Q: What does r²SCAN+rVV10 give for HfP2S7 (Fddd)?
A: The bulk modulus is 20 GPa.

Task: estimate the r2SCAN result for CaCu₃Ge₄O₁₂ (Im3̄, cubic).
Answer: volume 9.4 Å³ per atom